Calculated properties

NaCuTa2O6 in R3, at 2 GPa | mBJ (remark: doubtful) | hole mass (harmonic mean over directions) 4.610 m_e